Calculated properties

Crystal & Symmetry & System & Method & Ionization energy [eV] \\
\hline
Y$_2$GeCl$_2$ & R$\bar{3}$m & two-dimensional crystal, N = 3 layers & HSE12s & 4.45 \\